Computed values

Within r²SCAN, the (10-10) face of ScMgS<sub>2</sub> [R-3m, No. 166] (10.4 Å thick film) is found to have a density of states within about 0.2 eV of the Fermi level of 0.264 states/eV per atom.
A zirconium substitutional on tantalum (Zr<sub>Ta</sub>) (next to 8 Co and 4 Ru) in Co<sub>3</sub>Ru<sub>3</sub>Ta<sub>2</sub> [P-4m2, No. 115] (1-in-8 replacement) was studied in HSE (remark: doubtful: it includes the strain energy of another functional's geometry), where its substitution energy equals 0.4 eV.
Within GGA-PBEsol, the (10-10) face of SnAu<sub>5</sub> [R32, No. 155] (4.4 Å thick film) is found to have a mean distance to the nearest neighbour of 2.716 Å, a distance between the film's outermost nuclei of 3.325 Å and a shortest distance between two atoms of 2.677 Å.
The (110) face of Ta<sub>2</sub>TiTe<sub>4</sub> [C2/m, No. 12] (3.5 Å thick film) was studied in GGA-PBEsol, where its surface energy equals 0.9 J/m2.